First-principles data

## gaseous ZnMe2(py), name: dimethyl(pyridine)zinc
binary-encounter-Bethe (BEB) theory on G0W0 levels//ωB97X-D3(BJ) results
remark: not checked against measurements
total electron-impact ionization cross section at 10 eV: 0.320 Å²
total electron-impact ionization cross section at 12 eV: 1.22 Å²
total electron-impact ionization cross section at 15 eV: 3.60 Å²
total electron-impact ionization cross section at 20 eV: 8.13 Å²
total electron-impact ionization cross section at 30 eV: 15.0 Å²
total electron-impact ionization cross section at 50 eV: 20.9 Å²